Q: What does r2SCAN give for PdMgC in P-3, trigonal?
A: The mass density is 5.83 g/cc, the decomposition energy (negative if stable) is 59 meV per atom, the cohesive energy of the solid is 4.89 eV/atom and the density of states at the Fermi energy is 0.27 per eV per atom.